Calculated properties

SCAN run on LaTeCl (P4/nmm), -1.2% uniaxial strain along [110] finished: direction-averaged hole mass mh (harmonic mean) = 0.470 m₀, elastic strain energy = 1.333 meV/atom, longitudinal stress in uniaxial tension (+) or compression (−) = -1.204 GPa
PBE run on cubic BaTiO3, uniaxial strain ∥ [001]: +4.5%, transverse dimensions constant (remark: doubtful) finished: direction-averaged hole mass mh (harmonic mean) = 1.200 m₀
PBE+D3(BJ) run on SnPtS4 (P2/m), +1% biaxial strain in the (001) plane finished: direction-averaged hole mass mh (harmonic mean) = 0.539 m₀, elastic strain energy = 1.224 meV/atom, mean biaxial stress (tension positive) = 1.048 GPa
PBE+D3(BJ) run on HfSnS4 (P3m1), -2% biaxial strain in the (0001) plane finished: direction-averaged hole mass mh (harmonic mean) = 0.387 m₀, elastic strain energy = 9.731 meV/atom, mean biaxial stress (tension positive) = -3.478 GPa
PBEsol run on GaSc3O6 (R3), -2% (0001) biaxial strain (remark: doubtful) finished: direction-averaged hole mass mh (harmonic mean) = 2.379 m₀
LAK run on HfPdS4 (P2/m) finished: direction-averaged hole mass mh (harmonic mean) = 0.651 m₀
PBE+D3(BJ) run on ordered Cd0.5Zn0.5SiO3 (R3), +3% (0001) biaxial strain (remark: doubtful) finished: direction-averaged hole mass mh (harmonic mean) = 2.911 m₀
r2SCAN+D3(BJ) run on ZrSn2S6 (C2/m), -2.25% biaxial strain in the (001) plane finished: direction-averaged hole mass mh (harmonic mean) = 0.522 m₀, elastic strain energy = 12.21 meV/atom, mean biaxial stress (tension positive) = -3.834 GPa
r2SCAN+rVV10 run on Cs2PbSnI6 (P4/mmm) finished: direction-averaged hole mass mh (harmonic mean) = 0.074 m₀
PBE run on GaTe, two-dimensional crystal finished: direction-averaged hole mass mh (harmonic mean) = 1.736 m₀
rev-vdW-DF2 run on WMoS3Se (P3m1), +2% biaxial strain in the (0001) plane, other dimensions held finished: direction-averaged hole mass mh (harmonic mean) = 0.723 m₀, elastic strain energy = 11.55 meV/atom, mean biaxial stress (tension positive) = 4.996 GPa
r2SCAN+D3(BJ)-ATM run on ordered Na0.5Li0.5GaSe2 (C2221) finished: direction-averaged hole mass mh (harmonic mean) = 0.647 m₀
PBE+D3(BJ) run on CrO3 (Ama2), +0.8% (010) biaxial strain (remark: doubtful) finished: direction-averaged hole mass mh (harmonic mean) = 2.554 m₀
PBEsol run on Mg3P2 (P-3m1) finished: direction-averaged hole mass mh (harmonic mean) = 0.294 m₀, Hill shear modulus = 30.24 GPa, VRH-averaged elastic modulus E = 78.44 GPa, elastic modulus C11 = 118.1 GPa, elastic modulus C12 = 55.70 GPa
r2SCAN+rVV10 run on InScZnO4 (R3m), same cell size and shape as InGaZnO4 finished: direction-averaged hole mass mh (harmonic mean) = 1.698 m₀
r2SCAN run on Sr2CaHf2O7 (I4mm) finished: direction-averaged hole mass mh (harmonic mean) = 1.397 m₀